First-principles data

C16H12N8Se2 in #2
functional: rVV10
remark: without LO-TO splitting
top optical phonon: 3141 cm-1

ScGaAl2N4 in P1
functional: HSE06
density: 4.035 g/cm³
mean distance to the nearest neighbour: 1.917 Å
lattice constant a: 6.036 Å
lattice constant b: 6.044 Å
lattice constant c: 6.469 Å

MoAgPt in Cmmm
functional: LDA
energy of formation: 0.06 eV/atom

MgRuAl in Amm2, on the lattice of MgRuGa
functional: PBEsol
calculated band gap: 0.00 eV

Sc2GeS in #156
functional: LAK
calculated band gap: 0.00 eV

HgSbAs in #156
functional: r2SCAN
remark: without LO-TO splitting
top optical phonon: 198 cm-1

MoOBr2 in C2/m, +2.4% biaxial strain in the (100) plane
functional: SG4
calculated band gap: 0.00 eV

Sc2AlN3 in #8
functional: PBEsol
mean distance from the Sc site to its 4 nearest neighbours: 2.105 Å

In5As2P2Sb in #1, P1 order with 44% unlike pairs
functional: vdW-DF-cx
remark: doubtful: it includes the strain energy of another functional's geometry
energy relative to the P1 order with 67% unlike pairs: 1.489 meV/atom

pre-perovskite lead titanium oxide in #87, -3.6% uniaxial strain along [001], other dimensions held
functional: PBEsol
calculated band gap: 2.35 eV

TaPt3 in #221, +1% biaxial strain in the (110) plane
functional: r2SCAN
density of states within about 0.2 eV of the Fermi level: 1.208 states/eV per atom
mean Fermi velocity: 2.595 10⁵ m/s
energy relative to the unstrained cell: 3.304 meV/atom
mean in-plane stress, positive in tension: 3.470 GPa

Dy3Ag3Si2Ge in #189
functional: HSE06
density of states within about 0.2 eV of the Fermi level: 0.107 states/eV per atom
spin polarisation near the Fermi level: 5.44 %
largest spin moment on one atom: 5.048 μB

PbNi2Br6 in #162
functional: LDA
net moment: 0.44 μB/atom

L12 yttrium trialuminide
functional: PBEsol
remark: without LO-TO splitting
top optical phonon: 299 cm-1

In3Al3P4As2 in #156, +3% biaxial strain in the (0001) plane
functional: PBEsol+D3
hole mass (harmonic mean over directions): 0.194 m_e

YSO in #8
functional: SCAN+rVV10
remark: doubtful: it includes the strain energy of another functional's geometry
energy of formation: -2.64 eV/atom

C3H12GaN in R3m, at 4 GPa
functional: r2SCAN+D3(BJ)
remark: doubtful
hole mass (harmonic mean over directions): 1.350 m_e

MnPd4Ag in P-1, on the lattice of MnPd4Cu
functional: PBEsol
calculated band gap: 0.00 eV

Ba2PVN4 in #99
functional: r2SCAN
calculated band gap: 0.00 eV

Ru3Pt2Ni in #12
functional: MACE-MPA-0 (machine-learned potential)
lowest optical phonon at the zone centre (negative if imaginary): 83.61 cm⁻¹

Nb2Rh2TlSb in #122
functional: r2SCAN
hole mass (harmonic mean over directions): 0.285 m_e
shear modulus (Hill average): 62.46 GPa
Young's modulus (Hill average): 166.4 GPa
elastic constant C11: 245.9 GPa
elastic constant C12: 124.6 GPa

LaZn4Ga2 in Cmmm, at 5 GPa
functional: r2SCAN
density of states within about 0.2 eV of the Fermi level: 0.284 states/eV per atom

Fe3N in P6322, spins up-down-up-down
functional: AM05
calculated band gap: 0.00 eV

Ba2Sr2SnS5 in #1, P1 order with 56% unlike pairs
functional: ωB97X
remark: doubtful: it includes the strain energy of another functional's geometry
energy relative to the Cm order: -17.48 meV/atom

IrTi4Al5 in #123
functional: PBEsol
energy of formation: -0.50 eV/atom

MgHg5SeTe5 in #156, -1.5% uniaxial strain along [1-100]
functional: r2SCAN
refractive index at 193 nm: 1.700
extinction coefficient at 193 nm: 2.095

Ni3AgPb2Bi in #8
functional: r2SCAN
mean distance from the Pb site to its 5 nearest neighbours: 2.730 Å

CFN in #59
functional: rev-vdW-DF2
calculated band gap: 5.26 eV

CaScSn6 in #123
functional: PET-OMat-S (machine-learned potential)
volume: 26.1 Å³/atom

Cu4CdSi2S7 in #5
functional: TASK
mean electron mass: 0.31 m_e

VMo2Si3C6 in #156
functional: PBEsol
volume: 11.2 Å³/atom

Ba4Bi2S in #139, at 3 GPa
functional: SG4
volume: 39.6 Å³/atom